Calculations on interstitial B at the coincidence interface of tetragonal MoSi2(110) with Si-terminated 3C-SiC(111) (most stable interstitial site, one solute atom per 0.71 nm², matched at 4:9 surface cells, rotated by 0.1°, SiC strained by -2% and -2.3%) with r²SCAN (remark: not checked against measurements; an idealized interface, with no sites tried inside the SiC) yield a segregation energy referenced to an interstitial site in bulk MoSi₂ (negative values favor segregation) of -1.49 eV.